DFT results

V2Pt3 in I4/mmm
functional: r²SCAN
net magnetic moment μ: 0.00 Bohr magnetons per atom

LaAc3Cr4O12 in Pm
functional: r2SCAN+U
net magnetic moment μ: 0.00 Bohr magnetons per atom

GdMgFe2O6 in P1
functional: r2SCAN+U
net magnetic moment μ: 0.30 Bohr magnetons per atom

CoNi5Pt6 in Cmmm
functional: r²SCAN
net magnetic moment μ: 0.76 Bohr magnetons per atom